Simulation summary

## Pb8TeSSe6 (space group P2/m)
rev-vdW-DF2 results
remark: doubtful: it includes the strain energy of another functional's geometry
E_mix (ref. Pb4SSe3 and Pb4TeSe3, both R-3m): 7.930 meV atom⁻¹